Simulation summary

amorphous indium gallium zinc oxide with an atomic ratio of In:Ga:Zn = 3:1:2, O atom (of a hydroxyl; neighbours Ga at 1.90 Å (which has 4 O), Zn at 2.20 Å (4 O), In at 2.34 Å (6 O); H at 0.979 Å; 0.98 Å from the defect) at two interstitial H from a split H2 (charge 0; as one H on metal and a hydroxyl; the metals nearest to either H are Zn at 1.6 Å, Zn at 1.9 Å, Ga at 2.3 Å, Zn at 2.5 Å and In at 2.7 Å) by r2SCAN ΔSCF (remark: a learned potential made the glass; includes a lasting rearrangement of the glass) → oxygen 1s core-level binding energy minus its mean value in the film without defects 2.44 eV